## orthorhombic K$_{2}$Fe(SO$_{4}$)F$_{3}$ [Pbcn]
r²SCAN+U results
rms displacement along one axis at 0 K (K): 0.066 Å
rms displacement along one axis at 0 K (Fe): 0.043 Å
rms displacement along one axis at 0 K (S): 0.047 Å
rms displacement along one axis at 0 K (O): 0.069 Å
rms displacement along one axis at 0 K (F): 0.068 Å

## monoclinic magnesium vanadium oxide (Mg$_{2}$V$_{2}$O$_{7}$) [C2/c]
r²SCAN results
rms displacement along one axis at 0 K (Mg): 0.052 Å
rms displacement along one axis at 0 K (V): 0.041 Å
rms displacement along one axis at 0 K (O): 0.064 Å

## wurtzite BeTe [P63mc]
r²SCAN results
rms displacement along one axis at 0 K (Be): 0.069 Å
rms displacement along one axis at 0 K (Te): 0.036 Å

## α-CoV2O6 [C2/m]
r²SCAN+U results
rms displacement along one axis at 0 K (Co): 0.045 Å
rms displacement along one axis at 0 K (V): 0.038 Å
rms displacement along one axis at 0 K (O): 0.059 Å

## monoclinic C$_{3}$H$_{4}$CuN$_{3}$S [P2$_{1}$/c]
r²SCAN+rVV10 results
rms displacement along one axis at 0 K (Cu): 0.053 Å
rms displacement along one axis at 0 K (C): 0.064 Å
rms displacement along one axis at 0 K (N): 0.060 Å
rms displacement along one axis at 0 K (H): 0.148 Å
rms displacement along one axis at 0 K (S): 0.054 Å

## monoclinic Ba$_{2}$WO$_{3}$F$_{4}$ [Cc]
r²SCAN results
rms displacement along one axis at 0 K (Ba): 0.039 Å
rms displacement along one axis at 0 K (W): 0.029 Å
rms displacement along one axis at 0 K (O): 0.061 Å
rms displacement along one axis at 0 K (F): 0.068 Å

## monoclinic Cs$_{3}$AlGe$_{2}$O$_{7}$ [C2/c]
r²SCAN results
rms displacement along one axis at 0 K (Cs): 0.048 Å
rms displacement along one axis at 0 K (Al): 0.047 Å
rms displacement along one axis at 0 K (Ge): 0.039 Å
rms displacement along one axis at 0 K (O): 0.065 Å

## triclinic barium aluminum oxide (Ba$_{3}$Al$_{4}$O$_{9}$) [P$\bar{1}$]
r²SCAN results
rms displacement along one axis at 0 K (Ba): 0.038 Å
rms displacement along one axis at 0 K (Al): 0.045 Å
rms displacement along one axis at 0 K (O): 0.060 Å

## β-GaS
r²SCAN+rVV10 results
rms displacement along one axis at 0 K (Ga): 0.044 Å
rms displacement along one axis at 0 K (S): 0.050 Å

## tetragonal mercury cadmium telluride (HgCdTe$_{2}$) [P$\bar{4}$m2]
r²SCAN+rVV10 results
rms displacement along one axis at 0 K (Hg): 0.049 Å
rms displacement along one axis at 0 K (Cd): 0.050 Å
rms displacement along one axis at 0 K (Te): 0.043 Å

## tetragonal indium tin selenide (In$_{2}$SnSe) [I$\bar{4}$2d]
r²SCAN+rVV10 results
rms displacement along one axis at 0 K (In): 0.046 Å
rms displacement along one axis at 0 K (Sn): 0.044 Å
rms displacement along one axis at 0 K (Se): 0.046 Å

## LaMn2Ge2 [I4/mmm]
r²SCAN results
rms displacement along one axis at 0 K (La): 0.035 Å
rms displacement along one axis at 0 K (Mn): 0.045 Å
rms displacement along one axis at 0 K (Ge): 0.041 Å